Computed values

Compound  Space group  System  Theory  Volume [Å³/atom]
Mg2YPd2  I4/mmm, no. 139  -  HISS  20.4
ZrPtAg2  Cmcm, no. 63  -  PBEsol  17.4
AlNbO4  Pnc2  +1.6% uniaxial strain along [100]  HSE06  10.1
LiBiS2  R-3m, no. 166  +1.5% biaxial strain in the (0001) plane  r2SCAN+D4  21.5